Computed values

the rubidium bismuth chromium oxide RbBiCr4O14 (space group #14) was studied in r²SCAN, where its conduction-band effective mass equals 13.00 m₀.
Within r²SCAN, the Y-Ag-Ga compound YAg3Ga (space group #59) is found to have an abs. cross section per particle volume (small sphere in water, 400–700 nm) of 19 μm²/μm³ and an abs. cross section per particle volume (small sphere in water, 700–1350 nm) of 6.6 μm²/μm³.
the nickel platinum antimonide Ni5Pt2Sb (space group #69) was studied in r²SCAN, where its plasma energy equals 4.17 eV, its √⟨v_F²⟩ equals 2.67 ×10⁵ m/s, its resistivity–mean free path product (ρλ) equals 10.4 ×10⁻¹⁶ Ω m², its min. plasma freq. equals 4.03 eV, its highest plasma frequency ωp in any direction equals 4.41 eV and its electrical resistivity times electron mean free path (ρ·λ) for transport along the best axis equals 10.1 ×10⁻¹⁶ Ω m².
Within r²SCAN, the zirconium zinc germanide ZrZn2Ge (space group #123) is found to have a ΔHf of -0.41 eV per atom.
the lanthanum nickel rhodium silicide La2NiRh2Si3 (space group #38) was studied in r²SCAN, where its real permittivity ε′ at 633 nm equals 2.2 and its dielectric loss factor ε″ at 633 nm wavelength equals 15.
Within r²SCAN, CuO5Se (space group #19) is found to have an electron effective mass along c of 3.5 m₀, a conduction-band effective mass along b of 12 m₀ and a conduction-band effective mass along a of 31 m₀.
the lanthanum iridium zinc phosphide La2Ir3ZnP4 (space group #115) was studied in r²SCAN, where its interband imaginary permittivity ε″ at 3 eV equals 11 and its interband imaginary permittivity ε″ at 5 eV equals 11.
BiClSb (space group #12) was studied in r²SCAN+rVV10 shifted to the HSE06 gap, where its a-axis refractive index at 589 nm equals 3.85, its refractive index along c* at a wavelength of 589 nm equals 3.54 and its refractive index at 589 nm for light polarized along b equals 4.06.